Task: estimate the LDA (VWN) result for ordered Si0.5Ge0.5 (No. 51) (+4.5% biaxial strain in the (010) plane).
Answer: calculated VBM–CBM gap 0.0 eV
In experiments on Si0.5Ge0.5 (alloy, amorphous), the optical gap is 1.43 eV (film, hydrogenated a-Si,Ge:H, about 50 at.% Ge, magnetron sputtered, Tauc plot).

Task: estimate the PBEsol+D3(BJ) result for zinc blende magnesium selenide.
Answer: calculated VBM–CBM gap 2.7 eV
Measurements on it find a band gap of 4.05 eV (zinc blende, 300 K).

Q: What does hybrid DFT (HSE06) give for AgBr3Pb (No. 6) (-1.2% biaxial strain in the (001) plane)?
A: The calculated VBM–CBM gap is 3.4 eV.

Task: estimate the DFT (LDA) result for ordered Mg0.5Hg0.5InF5 (No. 2).
Answer: calculated VBM–CBM gap 2.2 eV

Task: estimate the hybrid DFT (HSE06) result for Ga5Sb3Te3 (No. 25).
Answer: calculated VBM–CBM gap 0.7 eV

Task: estimate the HSE12 result for Ba2O3Sr (No. 164).
Answer: calculated VBM–CBM gap 4.2 eV

Task: estimate the r²SCAN+D4 result for wurtzite zinc(II) selenide (No. 186) (-3% biaxial strain in the (10-10) plane).
Answer: calculated VBM–CBM gap 2.0 eV
In experiments on unstrained ZnSe (wurtzite, P63mc), the band gap is 2.8 eV (0 K, direct).

Task: estimate the DFT (LDA) result for C2Hf3N2Nb (No. 65).
Answer: calculated VBM–CBM gap 0.0 eV

Q: What does r²SCAN+rVV10 give for Ir2PtZr (No. 123)?
A: The calculated VBM–CBM gap is 0.0 eV.

Q: What does SCAN+rVV10 give for sulphur (No. 63)?
A: The calculated VBM–CBM gap is 1.3 eV.
In the lab, S (Fddd) shows a band gap of 2.65 eV (direct).

Q: What does MS-PBEl give for Y4Hf3ZrP4 (C2/m)?
A: The calculated VBM–CBM gap is 0.0 eV.

Task: estimate the RS-DDH result for MgZn4S3Te2 (Imm2) (+2% uniaxial strain along [100], other dimensions held).
Answer: calculated VBM–CBM gap 2.2 eV

Q: What does hybrid DFT (HSE06) give for HfO7Si2Sr (No. 63)?
A: The calculated VBM–CBM gap is 6.3 eV.

Q: What does r²SCAN+SOC give for Mo2NbSi8W (No. 123)?
A: The calculated VBM–CBM gap is 0.0 eV.

Q: What does HISS give for Ag2CuIn (Pmmm)?
A: The calculated VBM–CBM gap is 0.0 eV.

Q: What does hybrid DFT (HSE06) give for AgCuGa2S2Se2 (No. 1) (on the lattice of CuAgIn2S2Se2)?
A: The calculated VBM–CBM gap is 1.2 eV.

Task: estimate the hybrid DFT (HSE06) result for LaPdSi (No. 187) (-2.4% uniaxial strain along [1-100]).
Answer: calculated VBM–CBM gap 0.0 eV

Task: estimate the PBEsol+SOC result for zinc-blende InP (F-43m).
Answer: calculated VBM–CBM gap 0.5 eV
Experimentally, InP (F-43m) has a band gap of 1.35 eV (sphalerite, at Γ).

Q: What does WC give for Ir3PtSn8 (No. 221)?
A: The calculated VBM–CBM gap is 0.0 eV.

Task: estimate the hybrid DFT (HSE06) result for CoCu (No. 194).
Answer: calculated VBM–CBM gap 0.0 eV

Task: estimate the SOGGA result for HgNiSi2Y (No. 119).
Answer: calculated VBM–CBM gap 0.0 eV

Task: estimate the HSEsol result for As5Ga6InSb2 (No. 44) (-1% biaxial strain in the (001) plane).
Answer: calculated VBM–CBM gap 0.6 eV

Task: estimate the HISS result for BaGaSc (No. 129).
Answer: calculated VBM–CBM gap 0.0 eV

Q: What does AM05 give for Ca2MgNSn (No. 123)?
A: The calculated VBM–CBM gap is 0.0 eV.